DFT results

Crystal  Symmetry  System  Functional  Remark  Result
cubic BAs  F-43m  Co on B's site, in its lowest form at each charge  DD-r2SCAN  not checked against measurements  transition level ε(0/-) measured from the VBM 0.41 eV; pressure coefficient of ε(0/-1) − EV 7 meV/GPa; pressure coefficient of the (0/-1) transition level relative to the conduction band, as depth below the CBM -14 meV/GPa
AlN(0001), with NH2 on three in four of the top Al atoms and NH3 on the rest  -  reaction N-H* + Mo(NMe2)4 → N-Mo(NMe2)3* + HNMe2 (Mo(NMe2)4 = tetrakis(dimethylamido)molybdenum), 1.00 nm² cell, gas at 10 Pa  transition-state theory on optB88-vdW//r2SCAN+rVV10  r2SCAN+rVV10 missed its lab check on sticking probabilities; a lower path may exist; crowded by its periodic images; its electronic state is in doubt; the polar slab has an unscreened field  kB T² d ln k/dT for the reaction from the adsorbed state at 250 °C 1.60 eV; log10 of the surface reaction rate constant relative to the adsorbed state, k in s⁻¹, T = 250 °C -6.4; log10 of the probability of reaction per gas-surface collision at 250 °C -16.7
Mo on Te's site beside a vacancy of Te across the layer in free-standing monolayer 2H-MoTe2  -  -  hybrid DFT (HSE06)  such values missed their lab check  transition level ε(2+/+) measured from the VBM -0.46 eV; transition level ε(2+/+) measured down from the CBM 2.03 eV; charge-state transition energy E(+2/+1) on the absolute vacuum scale -5.67 eV; transition level ε(+/0) measured from the VBM 0.35 eV; transition level ε(+/0) measured down from the CBM 1.22 eV; charge-state transition energy E(+1/0) on the absolute vacuum scale -4.86 eV
amorphous 1:1:4 indium-gallium-zinc oxide  -  Zn atom (bonded to 5 O; to 4 O without the defect; 2.35 Å from the defect) at interstitial H (charge +1; as a hydroxyl; nearest metals Zn at 2.3 Å, Ga at 2.4 Å, Ga at 2.7 Å, Zn at 2.8 Å and Zn at 3.2 Å)  LAK on r2SCAN geometries  such values missed their lab check; a learned potential made the glass; includes a lasting rearrangement of the glass  ⁶⁷Zn quadrupole coupling constant (C_Q) -9.2 MHz
a-InZnO (In:Zn = 1:2)  -  In atom (neighbours O at 2.14, 2.16, 2.17, 2.18, 2.22 and 2.28 Å; nearest metal Zn at 3.12 Å; 5.46 Å from the defect) at an O vacancy holding one H (charge 0; as H on metal; the missing O was bonded to 1 In and 3 Zn; nearest metals Zn at 2.0 Å, Zn at 2.2 Å, Zn at 2.3 Å, In at 2.4 Å and Zn at 2.7 Å)  HSE06 on r2SCAN geometries  a learned potential made the glass; it may ionize in a larger cell; this form is never the stable one in HSE06  local s spin magnetization inside the PAW sphere 0.001 electrons; on-site p spin magnetisation within the PAW radius 0.000 electrons; nd↑ − nd↓ in the atom's PAW sphere 0.000 electrons
alpha-quartz SiO2  P3_221  Hg on the Si site, spin-polarized, total moment 0 μB at charge state 0 and 1 μB at charge state -1, not the lowest-energy structure but a metastable one at charge state 0  DFT (r2SCAN)  -  configuration coordinate displacement ΔQ for the 0/-1 transition 10.34 amu^½ Å; maximum displacement of any atom between the q = 0 and q = -1 geometries 0.60 Å
complex formation equilibrium NH3 + [Mn(NH3)3(H2O)3]²⁺ ⇌ [Mn(NH3)4(H2O)2]²⁺ + H2O in aqueous medium  -  -  ωB97M-V/SMD//B3LYP-D4 with no outer waters  this method missed its lab check; the method's mean absolute error on like measurements is 8.1 log units  base-10 logarithm of the binding constant K at 25 °C 2.5; standard reaction free energy ΔG° at 25 °C -14.4 kJ/mol
dissociative ionization of gaseous COI2 into CI2 + O⁺ + 2 e⁻ by electron impact  -  -  B2GP-PLYP-D3(BJ)//ωB97X-D3(BJ)  not checked against measurements  minimum energy thermochemically required for the reaction at 0 K 20.99 eV
the gas-phase dissociation TiCpMe → TiCp + CH3  -  -  ωB97M-V//ωB97X-D3(BJ)  not checked against measurements; a ground state's spin is unsure  BDE(0 K) 3.05 eV
amorphous In-Ga-Zn oxide (In:Ga:Zn = 4:2:3)  -  Zn atom (bonded to 4 O; 2.45 Å from the defect) at interstitial H (charge -1; as a hydroxyl; nearest metals Zn at 2.5 Å, In at 2.5 Å, In at 2.5 Å, In at 2.7 Å and Zn at 2.9 Å)  LAK on r2SCAN geometries  such values missed their lab check; a learned potential made the glass; it may ionize in a larger cell; metals trap two of the electrons, and in HSE06 such forms are almost never as stable as charge +1  ⁶⁷Zn quadrupole coupling constant (C_Q) 28.0 MHz
slab model of the monoclinic ZrO2 (111) surface (P21/c, free-standing, 5 cation layers)  -  without adsorbed species  r2SCAN+rVV10  not checked against measurements  E_surf (mean of both faces) 1.6 J/m2; energy with respect to the bulk monoclinic (P21/c) phase 482.4 meV per cation; absolute value of the vacuum-level discontinuity across the film 0.00 eV
amorphous SiOₓ with x = 1.5 (modelled as Si44O66)  -  one H2 molecule, at one cell's bottleneck, in a ring of 8 Si and 7 O atoms, centred 1.86 Å from the nearest atom of the undisturbed glass, closest contact H to O 2.23 Å  transition-state theory on r2SCAN+rVV10  not checked against measurements; the glass is a bond-switching model; uncertain by an order of magnitude or more; a real film may be far more permeable  log10 of that cell's dilute-gas permeability in mol/(m s Pa) at 25 °C -25.7; log10 of that cell's dilute-gas permeability in mol/(m s Pa) at 200 °C -20.9; log10 of that cell's dilute-gas permeability in mol/(m s Pa) at 400 °C -18.5; log10 of that cell's dilute-gas permeability in mol/(m s Pa) at 900 °C -15.9
Mo(110) (clean surface)  -  Mo(CO)6 adsorbed on a full inhibitor layer of ethanol (bound by EtOH → C2H5O* + ½ H2; 5.9 per nm²), less one molecule per cell,, 1.54 nm² supercell  transition-state theory on r2SCAN+rVV10  not checked against measurements; the adsorbed molecule has taken so much charge that it has all but reacted; the inhibitors move aside, over an unknown barrier; the reference layer relaxed to a lower form; with estimated vibrations  kB T² d ln k_des/dT for molecular desorption at 250 °C 3.79 eV; log10 A (s⁻¹), molecular desorption, 250 °C 20.5; base-10 logarithm of the rate constant for desorption of the intact molecule in s⁻¹ at 150 °C -24.6; base-10 logarithm of the rate constant for desorption of the intact molecule in s⁻¹ at 250 °C -16.0; base-10 logarithm of the rate constant for desorption of the intact molecule in s⁻¹ at 350 °C -10.1
orthorhombic Ru2Si  Pnma  disorder due to antisite defects, degree of long-range order η = 0.74, 1 for perfect order, 0 for a random alloy  DFT (PBEsol)  -  N(EF) 0.68 states/(eV atom); energy per atom relative to the perfect crystal 0.104 eV per atom
hexagonal Pt2Si3  P6_3/mmc  at the r2SCAN equilibrium geometry  r2SCAN + spin-orbit coupling + Boltzmann transport with a constant mean free path  not checked against measurements  orbital MR (B ⊥ I, Bλ = 100 T nm, three-axis average) 1.8 %; orbital MR (B ⊥ I, Bλ = 1000 T nm, three-axis average) 52 %; relative resistivity change from orbital motion in a longitudinal magnetic field, averaged over three axes at Bℓ = 100 T nm 0.31 %; relative resistivity change from orbital motion in a longitudinal magnetic field, averaged over three axes at Bℓ = 1000 T nm 7.3 %
wurtzite ZnO doped with 50% Mg on the cation sites  -  (0001) thin film under -1% biaxial strain, one quasirandom Zn24Mg24O48 supercell  DFT-LDA  not checked against measurements  piezoelectric coupling coefficient kt^2 11.6 %
slab model of the monoclinic Hf0.5Zr0.5O2 (111) surface (P21/c, free-standing, 3 cation layers)  -  layered Hf/Zr ordering, 4 adsorbed H2O per face, 49 Å² surface cell  r2SCAN on r2SCAN+rVV10 geometries  not checked against measurements; sensitive to the arrangement of H  absolute value of the vacuum-level discontinuity across the film 0.11 eV
bare Cu(111) slab  -  C atom (in CH3Zn; bonded to 3 H and Zn) of reacted ZnMe2 (split into CH3Zn (on Cu) and CH3 (on Cu)), at a coverage of 1.14/nm²  PBEsol ΔSCF on r2SCAN+rVV10 geometries  its lab check passed, but had no case like this; other products may be lower; the hole is probably overscreened in this small cell  binding energy Eb of the carbon 1s level with respect to the Fermi energy after calibration to one experimental line 283.23 eV
orthorhombic antipolar HfO2 (space group No. 61, Pbca) containing barium on 3.12% of its cation sites and charge-balancing oxygen vacancies on 1.56% of its O sites  -  0% biaxial strain relative to the polar phase's (001) plane, lowest-energy orientation for this phase, one Hf31BaO63 SQS cell  HSE06 on r2SCAN+rVV10 geometries  not checked against measurements  ΔE_HOMO relative to the polar Pca2_1 film, aligned at the anions -0.08 eV; CBM relative to the polar Pca21 film's CBM, anion-aligned 0.16 eV
the aqueous cleavage of the Ge-Si bond of GeH(OH)2-SiH3 (a cluster model of SiGe) by OH⁻  -  3 further explicit waters, etchant at 1 mol/L, associative path  LC-ωPBE-D3(BJ)/SMD//B3LYP-D4  this method missed its lab check  ΔG(separated reactants → product complex) at 25 °C -15.3 kJ/mol
gaseous TaCpCl4  -  name: tetrachloro(cyclopentadienyl)tantalum  ωB97M-V without VV10//ωB97X-D3(BJ)  not checked against measurements  isotropic static electronic polarizability 22.1 Å3
V_O complex with 2 N replacing 2 neighboring O, near the a-Al2O3/a-InGaZn4O7 interface  -  d_int = 0.1 Å (in a-Al2O3, from interface #1)  hybrid DFT (HSE06)  one site in one model; the defect moves or rebonds away from this site; this method missed its lab check  isotropic HFCC (14N) of the atom with the largest spin population, charge state +1 26.9 MHz
reaction HF* → F* + H* on Ni/Si-terminated NiSi(010) (axes b < a < c)  -  -  harmonic transition-state theory on optB88-vdW//rev-vdW-DF2  the same calculation in rev-vdW-DF2 missed its lab check on barriers; the saddle is mainly another motion than the bond's breaking  decadic logarithm of the forward rate coefficient in s⁻¹ at 200 °C 11.0; decadic logarithm of the forward rate coefficient in s⁻¹ at 300 °C 11.1; decadic logarithm of the forward rate coefficient in s⁻¹ at 400 °C 11.2; log10 of the backward rate constant in site⁻¹ s⁻¹ at 300 °C and unit coverages -3.9; reactive sticking coefficient at 300 °C (log10) -0.9
NH2 adsorbed on the Rh(111) surface precovered with 7.9 × 10^14 NH/cm²  -  surface cell area 1.01 nm²  rev-vdW-DF2  the layer rearranges into a higher form than its reference, and a lower one may exist  nearest surface Rh distance from adsorbate N 2.07 Å; adsorbate N–H bond length 1.02 Å
amorphous Ga2O3  -  O atom (neighbours Ga at 1.88 Å (which has 5 O), Ga at 1.91 Å (6 O), Ga at 1.94 Å (4 O); 2.69 Å from the defect) at an O vacancy (charge +1; the missing O was bonded to 3 Ga; nearest metals Ga at 1.7 Å, Ga at 1.7 Å, Ga at 2.5 Å, Ga at 3.1 Å and Ga at 3.1 Å)  DFT (r2SCAN)  not checked against measurements; a learned potential made the glass; this form is never the stable one in HSE06  contact hyperfine parameter for O-17 -111 MHz; smallest-magnitude principal component of the oxygen-17 hyperfine interaction -92.0 MHz; intermediate-magnitude principal value of the ¹⁷O hyperfine tensor -93.0 MHz; ¹⁷O HFC tensor principal value of greatest magnitude -148 MHz
an extra Rh atom in amorphous WSi2  -  relaxed from the largest voids, mean over sites  DFT (r2SCAN)  this method missed its lab check; a learned potential made the glass; a lower path may be missing; other atoms move most in some hops; single hops understate the barrier to diffusion  lowest single-hop migration barrier 1.30 eV; solution energy at the saddle point of the lowest-barrier hop, relative to bulk Rh -0.67 eV
the aqueous cleavage of the Si-O bond of Si(OH)3-OSi(OH)3 (a cluster model of SiO2) by HO2⁻ (keeping its O-O bond)  -  3 further explicit waters, etchant at 1 mol/L, associative path  ωB97M-V/SMD//B3LYP-D4  this method missed its lab check  activation free energy at 25 °C (largest rise from the reactants or any earlier minimum) 58.7 kJ/mol; lg(k/s⁻¹) per bond from Eyring theory at 25 °C and c(etchant) = 1 mol/L 2.5; dilute-limit log k at 25 °C (k = second-order Eyring rate constant per bond in M⁻¹ s⁻¹) 6.6
amorphous InGaZnO4 surface with an OH density of 6.9 nm⁻²  -  reaction O-Sn(NMe2)3* + H2O → O-Sn(NMe2)2(OH)* + HNMe2 (co-reactant's ligand exchange; following O-H* + Sn(NMe2)4 → O-Sn(NMe2)3* + HNMe2; the grafted Sn is bonded to two O of the surface), 1.16 nm² surface cell  HSE06-D3(BJ)//r2SCAN+rVV10  not checked against measurements; one patch of a glass that a learned potential made  E_ads before reaction (negative = bound) -0.84 eV; reaction energy from separated reactants to separated products -0.24 eV; best-site reaction energy including product desorption, from separated reactants to separated products (best of the sites found) -0.30 eV; reaction energy from separated reactants to adsorbed products, before desorption -1.26 eV; energy cost of desorbing the gaseous product from the surface 1.02 eV
Zr(NMe2)4 adsorbed on Si(100)-(2×1), with one OH and one H on each dimer, and every OH on the same side of the row  -  molecular adsorbate, areal density 0.85 nm⁻²  r2SCAN+rVV10  at best metastable, as a reacted form is lower in r2SCAN+rVV10  surface distortion energy 0.24 eV; molecular deformation energy on adsorption 0.47 eV; interaction energy (E_int) of the distorted fragments, adsorbate and surface -1.95 eV; non-local dispersion part of the adsorption energy -0.64 eV
amorphous In-Ga oxide (In:Ga = 2:1)  -  In atom (bonded to 6 O at 2.10 to 2.45 Å), defect-free, quenched sample 2  DFT (r2SCAN)  such values missed their lab check, which had only other elements; a learned potential made the glass  ¹¹⁵In quadrupole coupling C_Q (eQV_zz/h) -169 MHz; asymmetry parameter η of the electric field gradient tensor 0.69
gaseous ScMe2(OH)  -  name: hydroxodimethylscandium  binary-encounter-Bethe (BEB) theory on Hartree-Fock orbitals with an ωB97M-V threshold  not checked against measurements; Hartree-Fock's electronic state may differ from DFT's  total electron-impact ionization cross section at 70 eV 11.9 Å²; total electron-impact ionization cross section at 100 eV 11.6 Å²; total electron-impact ionization cross section at 200 eV 9.25 Å²; total electron-impact ionization cross section at 500 eV 5.47 Å²; total electron-impact ionization cross section at 1000 eV 3.33 Å²
clean Mo(110) surface versus an a-SiO2 surface with 4.1 OH groups per nm²  -  initial uptake of bis(tert-butylimido)bis(dimethylamido)molybdenum after the inhibitor aniline (100 Pa; a full layer wherever it stays), precursor supplied at 10 Pa  transition-state theory on r2SCAN+rVV10 (no better than guessing on published processes)  this method missed its lab check on sticking probabilities; first steps on ideal surfaces, not a film's selectivity; one patch of a glass that a learned potential made; the slab has a lower form; this approach missed its lab check on selectivity; uptake on Mo(110) is rough; uptake on SiO2 may be too high  lg of the substrate-to-substrate uptake rate ratio, Mo(110) divided by SiO2, T = 150 °C -17.4; lg of the substrate-to-substrate uptake rate ratio, Mo(110) divided by SiO2, T = 250 °C -16.1; lg of the substrate-to-substrate uptake rate ratio, Mo(110) divided by SiO2, T = 350 °C -15.1